Simulation summary

SO2 in Aea2 (+0.8% uniaxial strain along [100]) was studied in HSE06+D3, where its calculated band gap equals 4.5 eV.